Relaxed structures from a DFT study of these cases:
- a Si vacancy with added 3 H near the interface of Si3N4 on Si(001)
- a Si vacancy near the interface of Si3N4 on Si(001)

They can include metastable forms and reference structures, such as a clean host or a free molecule. Learned potentials proposed many of the starting structures, and made any amorphous part.

A periodic cell (H21N72Si162, net moment 1 μB), relaxed in r2SCAN:
255
Lattice="11.5491 0 0 0 11.5491 0 0.5542 0.4135 28.1478" pbc="T T T"
N 6.868 3.537 0.026
Si 6.571 8.957 0.045
N 11.411 5.036 0.083
N 6.572 10.645 0.128
H 0.115 6.001 0.257
N 4.044 3.941 0.459
N 4.168 0.232 0.576
Si 9.725 0.467 0.788
Si 9.935 4.57 0.978
Si 9.726 8.472 0.972
Si 2.487 3.47 1.138
Si 5.645 3.809 1.207
Si 2.56 11.529 1.239
Si 2.82 7.743 1.314
Si 5.658 11.427 1.412
Si 5.212 7.849 1.541
Si 9.977 2.385 2.207
Si 2.132 5.68 2.325
Si 9.778 6.405 2.368
Si 5.888 5.823 2.493
Si 9.636 10.222 2.47
Si 5.999 1.935 2.57
Si 2.171 9.651 2.571
Si 2.275 1.823 2.699
Si 5.721 9.693 2.926
Si 8.043 2.193 3.708
Si 0.197 6.082 3.681
Si 0.21 2.18 3.774
Si 7.874 6.074 3.751
Si 0.106 9.912 3.751
Si 3.97 5.796 3.871
Si 7.83 9.876 3.939
Si 4.153 1.958 4.047
Si 3.845 9.759 4.214
Si 0.191 4.144 5.092
Si 7.934 4.113 5.099
Si 0.179 7.953 5.114
Si 0.173 0.258 5.169
Si 7.895 0.305 5.201
Si 7.855 7.911 5.216
Si 4.051 3.958 5.288
Si 3.955 7.723 5.303
Si 4.009 0.151 5.481
Si 2.067 4.07 6.548
Si 6.026 4.07 6.543
Si 9.834 4.109 6.494
Si 9.817 7.888 6.509
Si 9.815 0.23 6.562
Si 2.026 7.88 6.593
Si 5.936 7.87 6.578
Si 2.015 0.24 6.668
Si 6.019 0.223 6.663
Si 9.817 2.202 7.881
Si 2.057 5.972 7.945
Si 5.974 5.971 7.943
Si 9.82 6.002 7.915
Si 2.07 9.804 7.946
Si 5.98 9.792 7.945
Si 9.813 9.809 7.874
Si 2.04 2.192 7.963
Si 5.984 2.186 7.957
Si 4.012 2.198 9.265
Si 7.921 2.203 9.284
Si 11.683 2.205 9.319
Si 4.013 6.006 9.268
Si 7.895 6.008 9.291
Si 11.714 5.991 9.323
Si 4.024 9.822 9.271
Si 7.918 9.783 9.27
Si 11.695 9.791 9.287
Si 7.928 0.214 10.53
Si 4.021 0.231 10.562
Si 11.69 0.21 10.557
Si 4.002 4.113 10.651
Si 7.896 4.122 10.684
Si 11.712 4.115 10.718
Si 4.019 7.906 10.673
Si 7.897 7.899 10.698
Si 11.715 7.899 10.71
Si 5.997 0.256 11.83
Si 2.066 0.246 11.872
Si 9.802 11.7 11.937
Si 5.926 4.162 11.998
Si 5.942 7.954 12.048
Si 9.8 4.095 12.082
Si 2.113 4.159 12.061
Si 9.8 7.811 12.094
Si 2.108 7.958 12.076
Si 2.006 2.139 13.233
Si 6.027 2.157 13.179
Si 9.804 2.075 13.258
Si 9.797 9.787 13.328
Si 2.092 9.974 13.338
Si 5.965 9.984 13.283
Si 5.943 6.036 13.459
Si 2.096 6.056 13.511
Si 9.809 5.929 13.591
H 4.899 2.078 14.133
H 3.13 2.062 14.191
Si 7.883 2.015 14.531
Si 11.693 2.028 14.593
Si 4.049 10.421 14.598
Si 7.868 9.766 14.659
Si 11.706 9.799 14.692
Si 4.039 6.437 14.783
Si 7.806 5.851 14.91
Si 11.78 5.929 14.987
H 3.993 3.836 15.671
Si 4.127 8.539 15.929
Si 7.842 11.715 15.942
Si 11.639 11.718 16.017
Si 7.85 3.729 16.084
Si 11.767 3.777 16.117
Si 7.778 7.877 16.115
Si 11.839 7.988 16.223
Si 4.017 0.55 16.378
Si 4.005 2.913 16.848
H 9.613 9.787 17.15
Si 9.69 0.674 17.304
Si 9.808 3.159 17.285
Si 9.74 8.296 17.3
Si 2.345 8.667 17.396
Si 5.926 8.513 17.452
Si 6.071 11.631 17.494
Si 1.945 11.728 17.472
Si 6.246 3.046 17.728
Si 1.78 3.136 17.826
N 6.141 10.059 18.249
N 2.059 10.188 18.3
N 2.767 7.392 18.513
N 6.476 1.427 18.562
N 1.468 1.517 18.567
H 6.318 6.525 18.619
N 5.64 7.284 18.645
N 9.811 3.969 18.893
H 11.595 7.125 18.88
N 6.677 4.257 18.961
N 1.351 4.424 18.971
H 6.893 10.006 18.951
N 4.034 5.044 19.424
Si 4.178 6.777 19.368
Si 9.883 11.132 19.444
Si 1.363 7.285 19.526
N 11.094 9.869 19.481
Si 9.793 8.685 19.616
Si 8.246 4.032 19.713
Si 11.334 4.197 19.787
Si 1.208 10.1 19.832
Si 0.686 1.288 20.143
N 8.694 10.031 20.114
Si 5.379 4.238 20.182
Si 6.485 1.627 20.294
Si 2.495 4.84 20.258
N 10.579 0.794 20.377
H 9.966 1.575 20.591
N 1.619 8.673 20.552
N 5.129 2.637 20.696
N 7.851 2.605 20.692
N 0.457 2.866 20.698
N 1.77 6.282 20.797
H 4.015 10.223 20.886
N 1.546 11.472 20.871
N 9.296 7.737 20.997
N 8.405 5.039 21.112
H 6.101 8.589 21.116
N 4.173 7.138 21.154
N 10.968 5.051 21.282
Si 2.591 7.68 21.522
N 6.019 0.517 21.559
H 6.535 5.739 21.576
Si 8.339 9.181 21.613
N 5.794 5.052 21.654
Si 9.614 6.136 21.697
N 3.11 4.331 21.81
N 6.615 9.168 21.779
N 3.994 10.369 21.897
Si 8.3 3.598 22.048
Si 11.252 3.483 22.081
Si 4.889 1.755 22.168
Si 4.306 5.671 22.198
Si 5.704 10.531 22.326
Si 2.653 11.436 22.251
N 3.173 1.54 22.372
N 9.788 2.801 22.442
H 11.605 8.748 22.482
Si 2.515 3.076 22.845
H 11.035 11.556 22.807
N 11.318 7.958 23.048
N 2.429 8.053 23.11
N 0.832 3.022 23.237
N 8.976 9.527 23.234
N 9.309 6.403 23.432
N 5.448 2.015 23.821
N 7.98 3.804 23.756
Si 9.832 8.074 23.836
N 2.114 10.812 23.829
N 10.906 11.512 23.818
N 8.23 0.933 23.868
Si 9.102 2.409 23.947
N 4.239 5.928 23.902
Si 1.116 7.409 23.927
N 6.059 10.8 24.027
N 1.372 5.765 24.074
Si 9.242 11.071 24.181
H 4.455 7.903 24.254
Si 2.681 9.218 24.323
Si 6.594 0.863 24.448
N 3.099 3.513 24.376
H 0.614 5.249 24.512
Si 8.406 5.325 24.501
Si 2.842 5.188 24.734
N 4.313 8.802 24.705
Si 0.814 11.523 24.781
Si 11.985 2.725 24.856
N 7.058 6.303 24.896
Si 5.511 5.633 25.015
N 10.279 2.491 25.112
Si 4.483 2.786 25.072
N 1.414 8.405 25.327
Si 5.564 9.752 25.31
N 1.305 1.471 25.54
N 10.109 8.388 25.56
N 5.252 4.134 25.791
N 11.956 4.078 25.901
N 8.825 10.831 25.86
N 9.135 4.892 26.029
N 6.586 1 26.191
N 11.909 10.696 26.152
N 3.937 1.724 26.317
Si 10.32 3.722 26.27
N 6.991 8.837 26.293
Si 11.679 9.02 26.268
Si 8.833 9.22 26.359
N 2.823 5.335 26.474
Si 6.775 7.074 26.452
N 4.755 10.568 26.54
N 5.199 6.517 26.565
Si 2.319 1.714 26.942
Si 5.047 0.627 27.004
H 4.036 10.037 27.013
Si 8.016 11.938 27.031
Si 4.449 5.061 27.063
Si 1.427 4.577 27.153
H 10.29 3.275 27.66
Si 8.594 5.091 27.692
N 7.794 6.586 27.701
Si 12.013 11.071 27.827
N 9.047 1.339 27.891
N 2.067 3.184 27.934
H 2.996 8.349 28.031
N 11.618 9.239 28.036
N 2.05 11.883 27.999
H 7.759 2.982 28.117
H 8.385 7.318 28.084
N 8.852 9.001 28.068

A periodic cell (H21N72Si162, charge -1), relaxed in r2SCAN:
255
Lattice="11.5491 0 0 0 11.5491 0 0.5542 0.4135 28.1478" pbc="T T T"
N 6.868 3.535 0.024
Si 6.571 8.954 0.043
N 11.41 5.033 0.079
N 6.571 10.642 0.125
H 0.123 5.994 0.264
N 4.044 3.939 0.456
N 4.168 0.229 0.573
Si 9.723 0.464 0.789
Si 9.934 4.568 0.976
Si 9.725 8.469 0.97
Si 2.487 3.469 1.136
Si 5.645 3.808 1.206
Si 2.559 11.528 1.238
Si 2.821 7.743 1.318
Si 5.657 11.425 1.411
Si 5.214 7.848 1.543
Si 9.976 2.383 2.207
Si 2.133 5.68 2.328
Si 9.778 6.403 2.368
Si 5.888 5.821 2.495
Si 9.636 10.218 2.471
Si 5.997 1.934 2.57
Si 2.172 9.653 2.574
Si 2.275 1.822 2.698
Si 5.722 9.693 2.927
Si 8.041 2.193 3.711
Si 0.197 6.081 3.684
Si 0.21 2.18 3.775
Si 7.875 6.073 3.754
Si 0.106 9.912 3.756
Si 3.971 5.795 3.875
Si 7.831 9.876 3.943
Si 4.152 1.958 4.048
Si 3.847 9.759 4.217
Si 0.191 4.143 5.097
Si 7.934 4.111 5.104
Si 0.179 7.952 5.12
Si 0.173 0.26 5.174
Si 7.895 0.306 5.206
Si 7.855 7.909 5.221
Si 4.051 3.957 5.293
Si 3.955 7.723 5.309
Si 4.009 0.153 5.484
Si 9.835 4.109 6.5
Si 9.817 7.888 6.516
Si 9.815 0.234 6.568
Si 2.067 4.07 6.555
Si 6.026 4.07 6.55
Si 2.026 7.878 6.6
Si 5.937 7.869 6.585
Si 2.015 0.241 6.673
Si 6.019 0.224 6.669
Si 9.818 2.205 7.893
Si 9.821 6 7.924
Si 9.813 9.813 7.877
Si 2.041 2.192 7.973
Si 5.984 2.186 7.966
Si 2.059 5.971 7.955
Si 5.973 5.97 7.953
Si 2.07 9.805 7.952
Si 5.98 9.793 7.951
Si 4.012 2.203 9.278
Si 7.92 2.209 9.297
Si 11.686 2.21 9.332
Si 4.014 6.006 9.283
Si 7.897 6.008 9.301
Si 11.715 5.992 9.333
Si 4.024 9.819 9.279
Si 7.92 9.781 9.276
Si 11.693 9.788 9.291
Si 7.927 0.214 10.537
Si 4.021 0.23 10.567
Si 11.69 0.208 10.562
Si 4.004 4.113 10.671
Si 7.886 4.127 10.704
Si 11.725 4.12 10.737
Si 4.021 7.909 10.687
Si 7.889 7.901 10.706
Si 11.726 7.901 10.72
Si 5.997 0.254 11.84
Si 2.065 0.24 11.88
Si 9.803 11.698 11.945
Si 5.92 4.193 12.031
Si 9.802 4.1 12.087
Si 2.122 4.187 12.093
Si 9.802 7.808 12.09
Si 2.112 7.933 12.096
Si 5.943 7.932 12.065
Si 2.01 2.143 13.229
Si 6.024 2.164 13.178
Si 9.805 2.077 13.263
Si 9.798 9.78 13.333
Si 2.102 9.963 13.34
Si 5.957 9.974 13.284
Si 5.849 6.059 13.517
Si 9.811 5.935 13.596
Si 2.197 6.074 13.569
H 4.901 2.066 14.136
H 3.132 2.042 14.188
Si 7.879 2.014 14.533
Si 11.699 2.026 14.595
Si 4.05 10.395 14.618
Si 7.864 9.757 14.658
Si 11.712 9.789 14.692
Si 7.782 5.857 14.88
Si 11.808 5.932 14.958
Si 4.047 6.211 15.072
H 3.983 3.694 15.593
Si 4.125 8.483 15.886
Si 7.839 11.708 15.938
Si 11.644 11.711 16.014
Si 7.846 3.741 16.075
Si 11.771 3.788 16.109
Si 7.766 7.865 16.114
Si 11.85 7.975 16.223
Si 4.019 0.514 16.384
Si 4.003 2.864 16.822
H 9.615 9.778 17.154
Si 9.69 0.673 17.293
Si 9.807 3.16 17.269
Si 9.739 8.284 17.285
Si 5.901 8.511 17.437
Si 2.369 8.663 17.383
Si 6.067 11.616 17.494
Si 1.951 11.714 17.471
Si 6.238 3.042 17.709
Si 1.786 3.132 17.81
N 6.145 10.048 18.253
N 2.06 10.178 18.306
N 2.771 7.399 18.524
N 6.474 1.421 18.557
N 1.47 1.511 18.563
H 6.306 6.517 18.59
N 5.647 7.29 18.657
N 9.81 3.964 18.888
H 11.593 7.125 18.882
H 6.912 9.987 18.935
N 6.674 4.249 18.954
N 1.353 4.417 18.967
N 4.034 5.043 19.428
Si 4.182 6.776 19.36
Si 9.883 11.129 19.431
Si 1.363 7.287 19.521
N 11.091 9.865 19.482
Si 9.793 8.679 19.601
Si 8.244 4.026 19.702
Si 11.335 4.192 19.777
Si 1.206 10.093 19.828
Si 0.685 1.284 20.132
N 8.694 10.027 20.107
Si 5.38 4.236 20.173
Si 2.494 4.838 20.25
Si 6.483 1.624 20.282
N 10.577 0.789 20.372
H 9.964 1.574 20.567
N 1.608 8.669 20.563
N 5.128 2.635 20.694
N 7.849 2.6 20.688
N 0.454 2.86 20.694
N 1.767 6.278 20.793
H 4.009 10.206 20.887
N 1.542 11.469 20.87
N 9.299 7.735 20.994
N 8.402 5.035 21.104
H 6.111 8.604 21.088
N 4.171 7.134 21.157
N 10.966 5.046 21.277
Si 2.588 7.672 21.518
N 6.02 0.516 21.556
H 6.528 5.739 21.568
Si 8.341 9.18 21.602
N 5.794 5.045 21.653
Si 9.611 6.131 21.686
N 3.105 4.329 21.809
N 6.617 9.166 21.774
N 3.994 10.366 21.896
Si 8.297 3.595 22.038
Si 11.25 3.479 22.073
Si 4.888 1.753 22.161
Si 4.304 5.666 22.189
Si 2.65 11.434 22.242
Si 5.705 10.529 22.317
N 3.173 1.536 22.371
N 9.785 2.8 22.439
H 11.605 8.721 22.449
Si 2.512 3.073 22.839
H 11.034 11.555 22.803
N 11.319 7.956 23.049
N 2.429 8.047 23.109
N 0.829 3.02 23.234
N 8.974 9.526 23.23
N 9.305 6.401 23.426
N 5.446 2.011 23.818
N 7.978 3.802 23.751
Si 9.83 8.073 23.828
N 2.113 10.809 23.826
N 10.905 11.511 23.814
N 8.229 0.931 23.866
Si 9.099 2.408 23.941
N 4.238 5.923 23.899
Si 1.115 7.407 23.925
N 6.059 10.796 24.022
N 1.37 5.763 24.076
H 4.455 7.902 24.247
Si 9.241 11.068 24.175
Si 2.68 9.215 24.316
Si 6.592 0.86 24.443
N 3.095 3.508 24.373
H 0.61 5.246 24.508
Si 8.404 5.323 24.493
Si 2.841 5.183 24.729
N 4.312 8.798 24.704
Si 0.813 11.52 24.776
Si 11.983 2.722 24.851
N 7.056 6.299 24.893
Si 5.509 5.629 25.009
N 10.276 2.489 25.108
Si 4.48 2.782 25.067
N 1.414 8.403 25.326
Si 5.563 9.75 25.304
N 1.302 1.468 25.538
N 10.108 8.385 25.555
N 5.251 4.129 25.788
N 11.954 4.073 25.9
N 8.824 10.827 25.856
N 9.133 4.889 26.024
N 11.907 10.694 26.149
N 6.585 0.996 26.188
N 3.936 1.72 26.314
Si 10.317 3.719 26.266
N 6.99 8.834 26.289
Si 11.678 9.017 26.263
Si 6.773 7.07 26.448
Si 8.831 9.216 26.354
N 2.822 5.33 26.471
N 4.755 10.564 26.537
N 5.197 6.513 26.561
Si 2.317 1.71 26.938
Si 5.046 0.624 27.001
H 4.034 10.034 27.007
Si 8.015 11.934 27.027
Si 1.426 4.573 27.149
Si 4.448 5.057 27.06
H 10.283 3.271 27.656
Si 8.594 5.089 27.688
N 7.793 6.583 27.696
Si 12.011 11.068 27.824
N 9.046 1.333 27.889
N 2.067 3.18 27.931
H 2.996 8.35 28.035
N 11.616 9.237 28.032
N 2.049 11.88 27.996
H 7.759 2.98 28.117
H 8.383 7.316 28.081
N 8.852 8.998 28.065

A periodic cell (H21N72Si162, charge +1), relaxed in r2SCAN:
255
Lattice="11.5491 0 0 0 11.5491 0 0.5542 0.4135 28.1478" pbc="T T T"
N 6.869 3.535 0.028
Si 6.572 8.957 0.044
N 11.414 5.035 0.088
N 6.575 10.645 0.131
H 0.108 6.006 0.248
N 4.043 3.941 0.46
N 4.169 0.233 0.578
Si 9.727 0.467 0.786
Si 9.935 4.569 0.976
Si 9.727 8.473 0.969
Si 2.487 3.467 1.137
Si 5.645 3.807 1.206
Si 2.561 11.527 1.238
Si 2.818 7.739 1.312
Si 5.658 11.425 1.412
Si 5.211 7.848 1.538
Si 9.977 2.384 2.205
Si 2.129 5.676 2.322
Si 9.777 6.405 2.368
Si 5.886 5.821 2.49
Si 9.635 10.221 2.469
Si 5.999 1.932 2.57
Si 2.17 9.647 2.567
Si 2.274 1.819 2.7
Si 5.719 9.689 2.925
Si 8.045 2.19 3.707
Si 0.195 6.079 3.679
Si 7.873 6.073 3.747
Si 0.103 9.908 3.746
Si 0.207 2.175 3.774
Si 3.968 5.792 3.867
Si 7.829 9.872 3.936
Si 4.153 1.954 4.045
Si 3.841 9.755 4.211
Si 0.187 4.141 5.091
Si 7.933 4.111 5.096
Si 0.177 7.95 5.111
Si 0.169 0.25 5.168
Si 7.895 0.3 5.199
Si 7.853 7.908 5.213
Si 4.05 3.954 5.284
Si 3.953 7.718 5.298
Si 4.007 0.146 5.478
Si 2.065 4.067 6.542
Si 6.024 4.067 6.537
Si 9.831 4.107 6.493
Si 9.815 7.885 6.508
Si 9.811 0.221 6.566
Si 2.024 7.877 6.586
Si 5.933 7.868 6.571
Si 2.011 0.236 6.663
Si 6.018 0.22 6.658
Si 5.982 2.182 7.95
Si 9.814 2.196 7.876
Si 2.054 5.969 7.936
Si 5.972 5.968 7.934
Si 9.818 6.002 7.915
Si 2.067 9.8 7.939
Si 5.977 9.787 7.938
Si 9.809 9.796 7.885
Si 2.037 2.188 7.956
Si 4.01 2.193 9.254
Si 7.918 2.195 9.276
Si 11.681 2.2 9.31
Si 4.011 6.002 9.254
Si 7.888 6.003 9.288
Si 11.715 5.986 9.318
Si 4.021 9.827 9.261
Si 7.902 9.778 9.278
Si 11.701 9.789 9.291
Si 7.925 0.211 10.529
Si 4.018 0.23 10.557
Si 11.688 0.21 10.555
Si 3.999 4.11 10.634
Si 7.902 4.115 10.671
Si 11.703 4.109 10.706
Si 4.014 7.903 10.654
Si 7.895 7.885 10.707
Si 11.707 7.889 10.711
Si 5.992 0.263 11.826
Si 2.066 0.257 11.867
Si 9.8 11.7 11.932
Si 2.109 4.143 12.036
Si 5.925 4.142 11.971
Si 9.798 4.09 12.077
Si 9.797 7.809 12.102
Si 2.12 7.983 12.067
Si 5.914 7.974 12.051
Si 2.004 2.143 13.237
Si 6.028 2.156 13.182
Si 9.801 2.074 13.253
Si 9.796 9.791 13.324
Si 2.084 9.989 13.338
Si 5.967 9.995 13.29
Si 5.983 5.997 13.444
Si 2.057 6.033 13.488
Si 9.811 5.923 13.587
H 4.896 2.095 14.132
H 3.128 2.081 14.196
Si 7.885 2.016 14.53
Si 11.687 2.033 14.589
Si 4.039 6.593 14.58
Si 4.042 10.447 14.586
Si 7.872 9.771 14.66
Si 11.699 9.807 14.691
Si 7.824 5.85 14.933
Si 11.768 5.933 15.008
H 3.996 3.889 15.694
Si 4.131 8.554 15.938
Si 7.846 11.719 15.943
Si 11.636 11.727 16.015
Si 7.853 3.721 16.089
Si 11.768 3.774 16.12
Si 7.79 7.884 16.113
Si 11.834 8 16.22
Si 4.017 0.566 16.379
Si 4.005 2.941 16.861
H 9.613 9.794 17.142
Si 9.691 0.676 17.31
Si 9.81 3.161 17.293
Si 9.744 8.305 17.31
Si 2.332 8.668 17.396
Si 5.945 8.508 17.453
Si 6.073 11.637 17.494
Si 1.94 11.736 17.471
Si 6.25 3.048 17.738
Si 1.777 3.141 17.834
N 6.137 10.058 18.24
N 2.057 10.192 18.287
N 2.768 7.391 18.5
N 6.476 1.428 18.562
N 1.466 1.521 18.565
H 6.319 6.519 18.618
N 5.638 7.276 18.63
N 9.812 3.974 18.893
H 11.599 7.127 18.873
N 6.679 4.261 18.961
N 1.35 4.43 18.969
H 6.87 10.009 18.963
N 4.034 5.043 19.418
Si 4.178 6.776 19.368
Si 1.365 7.285 19.524
N 11.097 9.873 19.478
Si 9.884 11.135 19.453
Si 9.795 8.691 19.626
Si 8.248 4.034 19.718
Si 11.335 4.202 19.791
Si 1.211 10.104 19.832
Si 0.689 1.292 20.149
N 8.696 10.035 20.118
Si 5.379 4.239 20.186
Si 6.488 1.628 20.3
Si 2.497 4.84 20.26
N 10.582 0.8 20.377
N 1.629 8.675 20.541
H 9.97 1.576 20.613
N 5.13 2.637 20.695
N 7.854 2.607 20.691
N 0.462 2.872 20.699
N 1.775 6.286 20.794
H 4.021 10.236 20.884
N 1.552 11.475 20.867
N 9.294 7.738 20.996
N 8.407 5.041 21.114
N 4.176 7.141 21.148
H 6.093 8.575 21.138
N 10.971 5.054 21.284
Si 2.595 7.686 21.521
N 6.021 0.517 21.559
H 6.54 5.738 21.577
Si 8.337 9.182 21.62
N 5.795 5.057 21.653
Si 9.616 6.138 21.701
N 3.114 4.333 21.809
N 6.615 9.169 21.781
N 3.995 10.37 21.896
Si 11.255 3.486 22.085
Si 8.304 3.599 22.051
Si 4.89 1.756 22.171
Si 4.308 5.673 22.201
Si 5.705 10.531 22.331
Si 2.656 11.438 22.255
N 3.174 1.542 22.37
N 9.791 2.799 22.441
H 11.606 8.764 22.502
Si 2.517 3.078 22.848
H 11.037 11.557 22.808
N 11.319 7.957 23.044
N 2.429 8.056 23.107
N 0.835 3.024 23.238
N 8.979 9.528 23.235
N 9.311 6.404 23.434
N 5.45 2.016 23.822
N 7.984 3.805 23.756
Si 9.835 8.074 23.84
N 2.115 10.813 23.828
N 10.908 11.513 23.819
N 8.232 0.934 23.868
Si 9.104 2.409 23.949
N 4.241 5.931 23.903
Si 1.117 7.408 23.925
N 6.061 10.801 24.029
N 1.374 5.765 24.072
Si 9.244 11.073 24.184
H 4.456 7.903 24.257
Si 2.682 9.219 24.324
N 3.102 3.515 24.376
Si 6.596 0.864 24.451
H 0.617 5.251 24.514
Si 8.407 5.326 24.504
Si 2.843 5.189 24.736
N 4.315 8.804 24.703
Si 0.816 11.525 24.782
Si 11.987 2.726 24.858
N 7.059 6.305 24.896
Si 5.513 5.635 25.017
N 10.282 2.493 25.113
Si 4.485 2.788 25.074
N 1.415 8.406 25.324
Si 5.565 9.753 25.312
N 1.307 1.472 25.54
N 10.111 8.389 25.561
N 5.254 4.135 25.792
N 11.958 4.08 25.902
N 8.827 10.832 25.862
N 9.136 4.893 26.031
N 6.587 1.001 26.193
N 11.911 10.695 26.152
N 3.939 1.726 26.319
Si 10.322 3.725 26.271
N 6.993 8.838 26.294
Si 11.681 9.019 26.268
Si 8.834 9.221 26.359
N 2.824 5.336 26.476
Si 6.776 7.074 26.453
N 4.756 10.568 26.543
N 5.199 6.519 26.566
Si 2.32 1.714 26.942
Si 5.048 0.628 27.005
H 4.033 10.038 27.012
Si 8.017 11.939 27.032
Si 4.45 5.063 27.064
Si 1.428 4.578 27.154
H 10.294 3.277 27.662
Si 8.593 5.09 27.693
N 7.793 6.585 27.704
Si 12.015 11.069 27.826
N 9.047 1.34 27.893
N 2.067 3.184 27.935
H 2.993 8.343 28.03
N 11.62 9.238 28.036
N 2.051 11.884 28
H 7.76 2.98 28.117
H 8.387 7.317 28.084
N 8.853 9.001 28.069
